HfO2/SiO2 on Si(001), O atom (bonded to 1 Si at 1.57 Å and 1 Hf at 1.99 Å with an angle of 127°; 2.5 Å from the defect's centre; 0.3 Å into the amorphous HfO2 from the SiO2/HfO2 interface nearest the channel's upper face) at an O vacancy (charge 0; 2.7 Å into the amorphous HfO2 from the SiO2/HfO2 interface nearest the channel's upper face) in a stack by HSE (remark: one small model of the interface) => oxygen partial atomic charge (IAO scheme, ground state) -0.84 e
HfO2/SiO2/Si0.75Ge0.25(001) (channel strained to Si), O atom (bonded to 2 Si at 1.62 to 1.64 Å with an angle of 132°; 4.2 Å from the defect's centre; 0.9 Å into the amorphous SiO2 from the Si0.75Ge0.25/SiO2 interface at the channel's upper face) at a Si vacancy with added 2 H (charge 0; 2.5 Å into the Si0.75Ge0.25 from the Si0.75Ge0.25/SiO2 interface at the channel's upper face) in a stack by HSE (remark: one small model of the interface; the alloy is an ordered stand-in) => oxygen partial atomic charge (IAO scheme, ground state) -0.91 e
amorphous HfO2 on amorphous SiO2, O atom (bonded to 3 Hf at 2.05 to 2.11 Å; 2.5 Å from the defect's centre; 2.1 Å into the amorphous HfO2 from the interface) at an O vacancy with added H (charge -1; 1.6 Å into the amorphous HfO2 from the interface) in a stack by HSE (remark: one small model of the interface; includes a wider rearrangement of the stack; atoms move off their sites) => oxygen partial atomic charge (IAO scheme, ground state) -0.77 e
SiO2/GaN(1-100) stack, O atom (bonded to 1 H at 0.97 Å, 1 Si at 1.67 Å and 1 Ga at 2.05 Å; bonded to the added H; 1.0 Å into the amorphous SiO2 from the interface) at an N vacancy with added 2 H (charge +3; 0.3 Å into the amorphous SiO2 from the interface) in a stack by HSE (remark: one small model of the interface; atoms move off their sites; the passivant doesn't stay bonded at the defect; a lower structure may be missing) => oxygen partial atomic charge (IAO scheme, ground state) -0.73 e
orthorhombic Hf0.5Zr0.5O2(100) on amorphous SiO2, O atom (bonded to 1 Si at 1.61 Å and 1 Hf at 2.15 Å with an angle of 125°; 6.3 Å from the defect's centre; 0.7 Å into the amorphous SiO2 from the interface) at interstitial H (charge -1; 0.4 Å into the amorphous SiO2 from the interface) in a stack by HSE (remark: one small model of the interface; the alloy is an ordered stand-in) => oxygen partial atomic charge (IAO scheme, ground state) -0.91 e
a-ZrO2-coated a-Al2O3, O atom (bonded to 1 Al at 1.96 Å and 2 Zr at 1.99 to 2.13 Å; 2.3 Å from the defect's centre; 0.9 Å into the amorphous ZrO2 from the interface) at an O vacancy (charge 0; 1.1 Å into the amorphous Al2O3 from the interface) in a stack by HSE (remark: one small model of the interface) => oxygen partial atomic charge (IAO scheme, ground state) -0.81 e
a-HfO2/ML-WSe2, O atom (bonded to 2 Hf at 1.93 to 1.98 Å with an angle of 109°; 3.0 Å from the defect's centre; 1.2 Å into the amorphous HfO2 from the interface) at an O dangling bond (backed by one Hf) with Cl in place of the O (charge 0; 1.2 Å into the amorphous HfO2 from the interface) in a stack by HSE06 on HSE06+D3(BJ) geometries (remark: one small model of the interface) => oxygen partial atomic charge (IAO scheme, ground state) -0.74 e
β-phase Ga2O3(-201) with an amorphous Al2O3 overlayer, O atom (bonded to 3 Al at 1.73 to 1.87 Å; 2.4 Å from the defect's centre; 2.0 Å into the amorphous Al2O3 from the interface) at an O vacancy (charge +2; 1.0 Å into the amorphous Al2O3 from the interface) in a stack by HSE (remark: one small model of the interface; the glass has partly ordered) => oxygen partial atomic charge (IAO scheme, ground state) -0.89 e